Computed values

Formula & Symmetry & System & Theory & Remark & Result \\
\hline
low quartz (silica) & - & defect pair of Si-site Sn and Si-site B (Sn$_{Si}$–B$_{Si}$), charge -1, atom: Sn with 4 O at 1.89 to 1.95 Å, part of the defect & HSE06 ΔSCF on r²SCAN geometries & such values missed their lab check, which had only other elements & ΔE$_{B}$(Sn 3d) relative to Sn_Si (q = 0) -1.18 eV \\
rutile SnO2 & P42/mnm & Pt on Sn's site, charge 0, atom: Sn with 6 O at 2.05 to 2.07 Å, 3.2 Å from the defect & r²SCAN ΔSCF & such values missed their lab check, which had only other elements & Sn 3d core-level binding energy shift from the defect-free crystal -0.09 eV; initial-state contribution to the Sn 3d core-level shift relative to the perfect crystal -0.05 eV; core-hole screening component of the tin 3d XPS chemical shift vs. the defect-free crystal -0.04 eV \\
monoclinic HfO2 & P21/c & Al on Hf's site next to Sn on Hf's site, charge -1, atom: Sn with 7 O at 2.04 to 2.60 Å, part of the defect & PBEsol ΔSCF on r²SCAN geometries & such values missed their lab check, which had only other elements & ΔE$_{B}$(Sn 3d) relative to Sn_Hf (q = 0) -0.11 eV \\